Q: What does LAK on r2SCAN geometries give for a Zn atom (neighbours O at 1.87, 2.00 and 2.03 Å; nearest metal Zn at 2.75 Å; 1.94 Å from the defect) with the most spin in its sphere at an O vacancy with one H 2.7 Å away (charge 0; as H on metal; the missing O was bonded to 1 In and 3 Zn; the metals nearest to the vacant site are Zn at 1.8 Å, Zn at 1.9 Å, Zn at 1.9 Å, In at 2.6 Å and In at 2.9 Å) in amorphous indium zinc oxide with an atomic In:Zn ratio of 1:2 (remark: a learned potential made the glass; it may ionize in a larger cell; this form is never the stable one in HSE06)?
A: The s-like net spin within the atom's PAW radius is 0.071 electrons, the l = 1 projected spin population in the atom's PAW augmentation sphere is 0.067 electrons and the d component of the site-projected spin magnetisation (PAW sphere) is -0.002 electrons.